Simulation summary

Mg3S2SeTeZn (space group Fmm2, no. 42) was studied in HSE, where its atomic volume equals 25.1 Å3/atom.
Within r²SCAN, hexagonal InGaO3 (space group P63/mmc) (+2.25% shear strain between [11-20] and [0001]) is found to have a calculated band gap Eg of 2.14 eV. In experiments on unstrained InGaO3 (β-Ga2O3 type, C2/m), the band gap is 3.3 eV (approximate).